Simulation summary

We ran PBE+D3(BJ) on a nanosheet of niobium disulfide (NbS2) (parallel bilayer, S-on-S stacking) and found that its electronic density of states near the Fermi level (within about 0.2 eV) is 0.838 states/eV per atom and its bilayer binding energy is 0.377 J/m2.
When a nanosheet of HfSTe is calculated with PBE+D3(BJ), the electronic density of states near the Fermi level (within about 0.2 eV) is 0.224 states/eV per atom.
When a nanosheet of tantalum disulfide (TaS2) (parallel bilayer, S-on-S stacking) is calculated with rev-vdW-DF2, the electronic density of states near the Fermi level (within about 0.2 eV) is 0.755 states/eV per atom.
When a nanosheet of B2CTe is calculated with DFT (PBEsol), the electronic density of states near the Fermi level (within about 0.2 eV) is 0.245 states/eV per atom.